r2SCAN predicts that the (013) orthorhombic Y2Ni2Ga surface (Immm, #71) (non-spin-polarized) has a surface energy of 1.39 J/m2. r2SCAN predicts that the (110) surface of Ti2Si (I4/mcm) has a surface energy of 2.67 J/m2. PBEsol gives the (0001) Ti3GaC2 MAX phase surface a surface energy of 2.18 J/m2. r2SCAN gives the (100) surface of Zr6Co7Al16 (Fm-3m) a surface energy of 2.13 J/m2. r2SCAN predicts that the (011) monoclinic Ba7Sr5Mo4N16 surface (P21, #4) has a surface energy of 0.88 J/m2. r2SCAN+D4 gives the (0001) surface of Zr3TaSe8 (R-3m) a surface energy of 0.12 J/m2. r2SCAN gives the (103) tetragonal Pt2Sn surface (I4/mmm, #139) a surface energy of 1.25 J/m2. r2SCAN predicts that the (211) monoclinic Sr2B2O5 surface (P21/c, #14) has a surface energy of 0.58 J/m2. r2SCAN gives the (010) orthorhombic ZrCoNi surface (Imma, #74) a surface energy of 2.28 J/m2. r2SCAN predicts that the (211) pyrochlore Lu2Ru2O7 surface has a surface energy of 1.84 J/m2. r2SCAN predicts that the (110) surface of YAl2 (I41/amd) has a surface energy of 1.20 J/m2. r2SCAN+rVV10 predicts that the (110) surface of Cu2GeSeS2 (Cc) has a surface energy of 0.59 J/m2.